Simulation summary

| compound | theory | minimum adatom–Co distance at the TS of the lowest-barrier hop [angstrom] | perpendicular height at the transition state for the most favourable hop, referenced to the clean surface's highest atom [angstrom] | Bader charge at the transition state of the lowest-barrier hop [e] | adatom local spin magnetic moment, magnitude, by Hirshfeld analysis at the saddle of the minimum-barrier hop [Bohr magnetons] |
|---|---|---|---|---|---|
| single Co adatom on fcc Co(100) | RPBE | 2.22 | 1.74 | 0.05 | 2.15 |